ordered Sc3In0.25Al0.75 (space group P4/mmm), Ge-on-Al substitution (site 2 of 2), 1 in 6
functional: PET-OMat-S (machine-learned potential)
substitution energy: -0.62 eV

NaBeSb (space group P63/mmc), Ge substituting for Sb, 1 in 8
functional: MACE-MPA-0 (machine-learned potential)
substitution energy: 0.82 eV

Ni5PdFe4Mn2 (space group P2/m), Re-on-Mn substitution, 1 in 4
functional: PET-OMat-S (machine-learned potential)
substitution energy: 0.41 eV

Fe3Ir (space group Fm-3m), Co substituting for Fe (next to 8 Fe), 1 in 24
functional: PET-OMat-S (machine-learned potential)
substitution energy: 0.12 eV

Pt3TeSe5, Bi substituting for Te in a sheet, 1 in 4
functional: HSE
remark: doubtful: it includes the strain energy of another functional's geometry
substitution energy: 1.17 eV

HfCa2O4 (space group Pbam), Bi-on-Hf substitution, 1 in 4
functional: rev-vdW-DF2
remark: doubtful: it includes the strain energy of another functional's geometry
substitution energy: 8.11 eV

NbBa5N4F2 (space group Amm2), O-on-N substitution (4-fold site), 1 in 16
functional: GGA-PBEsol
substitution energy: -2.67 eV

Co3Si (space group P6_3/mmc), Mg-on-Si substitution, 1 in 6
functional: AM05
remark: doubtful: it includes the strain energy of another functional's geometry
substitution energy: 3.49 eV

ecandrewsite (TiZnO3), Se-on-Zn substitution, 1 in 8
functional: SCAN
remark: doubtful: it includes the strain energy of another functional's geometry
substitution energy: 4.91 eV

monoclinic Cu2SiS3, vanadium-on-Si substitution, 1 in 6
functional: PET-OMat-S (machine-learned potential)
substitution energy: -0.50 eV

BaLaTe2 (space group P4/mmm), S substituting for Te (next to 4 Ba and 2 La), 1 in 16
functional: LDA
remark: doubtful: it includes the strain energy of another functional's geometry
substitution energy: -0.86 eV

BiAg5Mg4 (space group P4/mmm), Mn-on-Bi substitution, 1 in 4
functional: r²SCAN
substitution energy: -0.23 eV

β-Ti3Au (space group Pm-3n), Pb substituting for Ti, 1 in 24
functional: rev-vdW-DF2
remark: doubtful: it includes the strain energy of another functional's geometry
substitution energy: 1.79 eV

B20 PtAl (space group P213), Cu substituting for Pt, 1 in 16
functional: r2SCAN+SOC
substitution energy: 1.33 eV

SnPb2S2Se (space group P1), Cl-on-Se substitution (next to 3 Pb and 3 Sn), 1 in 6
functional: PET-MAD-S 1.6 (machine-learned potential)
substitution energy: -0.48 eV

TaAs (space group I4_1md), Cu-on-Ta substitution, 1 in 18
functional: HSE
remark: doubtful: it includes the strain energy of another functional's geometry
substitution energy: 3.37 eV

Ga2ZnAuSc4 (space group R-3m), Li-on-Zn substitution, 1 in 4
functional: r²SCAN
substitution energy: 0.38 eV

Sn2CuNiPd4 (space group Pmmm), Zn-on-Ni substitution, 1 in 4
functional: r²SCAN
substitution energy: 0.15 eV

In2NiY6 (space group P-62m), Lu-on-Y substitution (14-fold site), 1 in 18
functional: r²SCAN
substitution energy: -0.02 eV

Ni3ZnC (space group Pm-3m), Mg substituting for Zn, 1 in 8
functional: HSE
remark: doubtful: it includes the strain energy of another functional's geometry
substitution energy: -0.69 eV

Zn3AgTi12 (space group P4/mmm), Li-on-Zn substitution (site 1 of 2), 1 in 6
functional: BEEF-vdW
remark: doubtful: it includes the strain energy of another functional's geometry
substitution energy: 1.61 eV

MgC2 (space group P42/mnm), Au substituting for Mg, 1 in 16
functional: r²SCAN
substitution energy: 3.76 eV

In2CuAgTe4 (space group I-42m), Zn-on-Ag substitution, 1 in 4
functional: vdW-DF3-opt2
remark: doubtful: it includes the strain energy of another functional's geometry
substitution energy: -0.11 eV

Al6CuNiPt2 (space group Cm), Mn-on-Pt substitution (next to 8 Al, 2 Cu and 1 Pt), 1 in 6
functional: SevenNet-l3i5 (machine-learned potential)
substitution energy: 1.94 eV

Ga2CuAsSe2 (space group I-4m2), Ge-on-As substitution, 1 in 9
functional: N12
substitution energy: 1.00 eV

Ti2CN (space group P-1), O-on-C substitution (site 1 of 2), 1 in 6
functional: MACE-MPA-0 (machine-learned potential)
substitution energy: -3.80 eV

ScZnRhO4 (space group Imma), Ru substituting for Rh, 1 in 4
functional: r²SCAN
substitution energy: 0.25 eV

chalcopyrite SnZnP2 (space group I-42d), Hf-on-Sn substitution, 1 in 8
functional: PET-OMat-S (machine-learned potential)
substitution energy: -0.82 eV

Zr3GeN2 (space group P6_3/mmc), Hf-on-Zr substitution (3-fold site), 1 in 18
functional: PET-OMat-S (machine-learned potential)
substitution energy: 0.12 eV

brownmillerite Al2Ca2O5, Zr-on-Al substitution (4-fold site), 1 in 8
functional: BEEF-vdW
remark: doubtful: it includes the strain energy of another functional's geometry
substitution energy: 1.97 eV

Al3GaN2P2 (space group P3m1), In-on-Ga substitution, 1 in 4
functional: optB86b-vdW
remark: doubtful: it includes the strain energy of another functional's geometry
substitution energy: 0.57 eV

Sc3BSn (space group R-3m), Sb-on-Sn substitution, 1 in 7
functional: MACE-MPA-0 (machine-learned potential)
substitution energy: -0.27 eV